Computed values

LuIr₂Al₃ (space group P6/mmm) by PBEsol -> density of states within about 0.2 eV of the Fermi energy 0.558 states/eV per atom, VRH shear modulus G 83.05 GPa, E_VRH 212.0 GPa, elastic stiffness coefficient c11 242.0 GPa, elastic stiffness coefficient c12 97.01 GPa, elastic stiffness coefficient c13 100.9 GPa
Zr₄Ga₂CN (space group P3̄m1) by r2SCAN -> 300 K lattice-scattering resistivity in the basal plane 27.68 micro-ohm cm, phonon-limited resistivity along the c axis at 300 K 52.91 micro-ohm cm, λ_e-ph 0.358, mean free path l_e of conduction electrons at 300 K 7.450 nm